Simulation summary

formula	system	functional	remark	result
amorphous In-Zn-O with In:Zn = 1:3	Zn atom (bonded to 4 O; 2.43 Å from the defect) at interstitial H (charge -1; as a hydroxyl; nearest metals Zn at 2.3 Å, Zn at 2.4 Å, Zn at 2.4 Å, In at 2.7 Å and Zn at 2.8 Å)	HSE06 on r2SCAN geometries	such values missed their lab check; a learned potential made the glass; it may ionize in a larger cell; metals trap two of the electrons, and in HSE06 such forms are almost never as stable as charge +1; includes a lasting rearrangement of the glass	⁶⁷Zn quadrupole coupling constant (C_Q) -16.7 MHz
amorphous In-Zn-O with In:Zn = 1:5	Zn atom (bonded to 4 O; 3.52 Å from the defect) at an O vacancy (charge 0; the missing O was bonded to 1 In and 3 Zn; nearest metals In at 2.1 Å, Zn at 2.2 Å, Zn at 2.5 Å, Zn at 2.7 Å and Zn at 3.1 Å)	DFT-r2SCAN	such values missed their lab check; a learned potential made the glass; it may ionize in a larger cell	⁶⁷Zn quadrupole coupling constant (C_Q) 13.7 MHz; asymmetry parameter η of the electric field gradient tensor 0.26
amorphous Ga-Zn oxide (Ga:Zn = 2:1)	Zn atom (bonded to 4 O; 3.43 Å from the defect) at an O vacancy holding two H (charge 0; as two H on metals; the missing O was bonded to 2 Ga and 2 Zn; nearest metals Zn at 1.7 Å, Ga at 2.0 Å, Ga at 2.2 Å, Zn at 2.4 Å and Zn at 3.5 Å)	DFT-r2SCAN	such values missed their lab check; a learned potential made the glass	⁶⁷Zn quadrupole coupling constant (C_Q) 16.4 MHz; asymmetry parameter η of the electric field gradient tensor 0.47
amorphous In-Zn-O with In:Zn = 1:2	Zn atom (bonded to 4 O at 1.95 to 2.01 Å), defect-free, melt-quenched sample 3	LAK on r2SCAN geometries	such values missed their lab check; a learned potential made the glass	⁶⁷Zn quadrupole coupling constant (C_Q) 18.3 MHz
amorphous Ga-Zn-O with Ga:Zn = 1:5	Zn atom (bonded to 5 O; to 4 O without the defect; 3.74 Å from the defect) at interstitial H (charge -1; as a hydroxyl; nearest metals Zn at 2.4 Å, Ga at 2.4 Å, Zn at 2.5 Å, Zn at 2.7 Å and Zn at 2.7 Å)	LAK on r2SCAN geometries	such values missed their lab check; a learned potential made the glass; metals trap two of the electrons, and in HSE06 such forms are almost never as stable as charge +1; includes a lasting rearrangement of the glass	⁶⁷Zn quadrupole coupling constant (C_Q) 16.6 MHz
amorphous Ga-Zn-O with Ga:Zn = 1:1	Zn atom (with a share of the trapped electrons; neighbours O at 1.96, 2.01 and 2.21 Å; nearest metal Ga at 2.38 Å; 1.82 Å from the defect) at an O vacancy with one H 4.0 Å away (charge -1; as H on metal; the missing O was bonded to 2 Ga and 2 Zn; the metals nearest to the vacant site are Ga at 1.3 Å, Zn at 1.8 Å, Zn at 2.1 Å, Zn at 3.2 Å and Zn at 3.4 Å)	DFT-r2SCAN	such values missed their lab check; a learned potential made the glass; metals trap two of the electrons	⁶⁷Zn quadrupole coupling constant (C_Q) 20.8 MHz; asymmetry parameter η of the electric field gradient tensor 0.71
amorphous In-Zn-O with In:Zn = 2:1	Zn atom (bonded to 4 O; 3.68 Å from the defect) at two interstitial H from a split H2 (charge 0; as one H on metal and a hydroxyl; the metals nearest to either H are Zn at 1.8 Å, In at 2.0 Å, Zn at 2.5 Å, In at 2.6 Å and In at 2.6 Å)	LAK on r2SCAN geometries	such values missed their lab check; a learned potential made the glass	⁶⁷Zn quadrupole coupling constant (C_Q) 31.2 MHz
amorphous In-Zn-O with In:Zn = 1:1	Zn atom (neighbours O at 1.86, 1.87 and 1.95 Å; nearest metal Zn at 2.56 Å; 2.09 Å from the defect) at an O vacancy (charge +2; the missing O was bonded to 1 In and 2 Zn; nearest metals Zn at 2.1 Å, Zn at 2.1 Å, In at 2.5 Å, In at 3.4 Å and Zn at 3.5 Å)	DFT-r2SCAN	such values missed their lab check; a learned potential made the glass	⁶⁷Zn quadrupole coupling constant (C_Q) 48.6 MHz; asymmetry parameter η of the electric field gradient tensor 0.47